Computed values

When mercurous fluoride [I4/mmm] (at 1.5 GPa) is calculated with HSE06+D3, the lowest optical phonon frequency at Γ (imaginary shown as negative) is 39.67 cm⁻¹.
We ran PET-MAD-S 1.6 (machine-learned potential) on Ba4AsTe2I [I4/mmm] and found that its lowest optical phonon frequency at Γ (imaginary shown as negative) is 37.25 cm⁻¹.
We ran MACE-MPA-0 (machine-learned potential) on TaPt2Ni [Pmmn] and found that its lowest optical phonon frequency at Γ (imaginary shown as negative) is 77.76 cm⁻¹.
When Co4InNi [P-6m2] is calculated with LDA, the lowest optical phonon frequency at Γ (imaginary shown as negative) is 69.33 cm⁻¹.
When ZnPb3S3Se [Pmmm] is calculated with PET-MAD-S 1.6 (machine-learned potential), the lowest optical phonon frequency at Γ (imaginary shown as negative) is -145.4 cm⁻¹.
When Li2CdSn [F-43m] is calculated with r2SCAN, the lowest optical phonon frequency at Γ (imaginary shown as negative) is 126.8 cm⁻¹.
When CsAgO2 [Pmmm] is calculated with MACE-MPA-0 (machine-learned potential), the lowest optical phonon frequency at Γ (imaginary shown as negative) is 29.17 cm⁻¹.
When CoCu4Ti7 [Cmm2] is calculated with MACE-MPA-0 (machine-learned potential), the lowest optical phonon frequency at Γ (imaginary shown as negative) is 23.87 cm⁻¹.
We ran MACE-MPA-0 (machine-learned potential) on Nb3TaC3 [R3m] and found that its lowest optical phonon frequency at Γ (imaginary shown as negative) is 67.89 cm⁻¹.
We ran PBEsol on K2YBiS4 [P2/m] and found that its lowest optical phonon frequency at Γ (imaginary shown as negative) is 59.78 cm⁻¹, its average high-frequency dielectric constant is 6.114 and its mean long-wavelength refractive index is 2.473.
When Ti3NbCu2 [P4/mmm] is calculated with PET-OMat-S (machine-learned potential), the lowest optical phonon frequency at Γ (imaginary shown as negative) is 98.53 cm⁻¹.
When PdCuGa2 [P4/mmm] is calculated with HSE03, the lowest optical phonon frequency at Γ (imaginary shown as negative) is 84.55 cm⁻¹.
When Sc2Rh4Au2B [I4/mmm] is calculated with PBEsol, the lowest optical phonon frequency at Γ (imaginary shown as negative) is 76.45 cm⁻¹.
We ran PBEsol on ordered Ga0.75Al0.25P0.25Sb0.75 [Pmm2] and found that its lowest optical phonon frequency at Γ (imaginary shown as negative) is 47.45 cm⁻¹.
When MnRhTe [F-43m] is calculated with PBEsol, the lowest optical phonon frequency at Γ (imaginary shown as negative) is 170.2 cm⁻¹.
When CuVF6 [R-3] is calculated with CHGNet 0.3.0 (machine-learned potential), the lowest optical phonon frequency at Γ (imaginary shown as negative) is 51.58 cm⁻¹.